Simulation summary

With r2SCAN, we obtain for an In atom (bonded to 5 O; 3.30 Å from the defect) at interstitial H (charge +1; as a hydroxyl; nearest metals Ga at 2.5 Å, In at 2.6 Å, In at 2.8 Å, Zn at 2.8 Å and Ga at 2.8 Å) in glassy InGaZnO$_4$ (remark: such values missed their lab check, which had only other elements; a learned potential made the glass) a nuclear quadrupole interaction constant C_Q(¹¹⁵In) of 226 MHz and a η$_Q$ of 0.07.